Q: What does MACE-MPA-0 (machine-learned potential) give for Y₂ZrO₃ (I4/mmm, tetragonal) (using the Y₂ZrN₃ cell parameters)?
A: The lowest q = 0 optical phonon frequency ν_opt (minus sign if imaginary) is 91.10 cm^-1.

Task: estimate the HSE06+D3 result for RhBr₃ (C2/m, monoclinic).
Answer: lowest q = 0 optical phonon frequency ν_opt (minus sign if imaginary) 77.69 cm^-1

Q: What does DFT-PBEsol give for Cd₂SnSiAs₄ (I4̄, tetragonal)?
A: The lowest q = 0 optical phonon frequency ν_opt (minus sign if imaginary) is 41.91 cm^-1, the κ_l,avg (300 K) is 5.833 W/(m·K), the phonon thermal conductivity κ_ph in the plane normal to c at room temperature is 6.128 W/(m·K), the κ_L along the c axis at room temperature is 5.243 W/(m·K) and the lattice thermal conductivity (κ_xx + κ_yy + κ_zz)/3 at room temperature with one isotope per element is 5.910 W/(m·K).

Task: estimate the DFT-HSE06 result for chalcopyrite CuGaTe₂ (uniaxial strain ε = +1% along [100]).
Answer: lowest q = 0 optical phonon frequency ν_opt (minus sign if imaginary) 57.75 cm^-1

Task: estimate the GFN1-xTB (tight binding) result for Si₄GeSn₃ (Pmm2, orthorhombic) (ε_biax = +1.6% in the (010) plane, all other strains zero).
Answer: lowest q = 0 optical phonon frequency ν_opt (minus sign if imaginary) 51.04 cm^-1

Task: estimate the EAM (force field) result for NiCu₂Al (I4/mmm, tetragonal) (remark: doubtful: it relaxed to a cell whose proportions differ from the given one's by over 8%).
Answer: lowest q = 0 optical phonon frequency ν_opt (minus sign if imaginary) 158.4 cm^-1

Task: estimate the DFT-PBEsol result for Co₄Mn₃Fe (Im3̄m, cubic).
Answer: lowest q = 0 optical phonon frequency ν_opt (minus sign if imaginary) 180.0 cm^-1

Task: estimate the DFT-r2SCAN result for NaIn3P2Te2 (P-4m2).
Answer: lowest q = 0 optical phonon frequency ν_opt (minus sign if imaginary) 25.55 cm^-1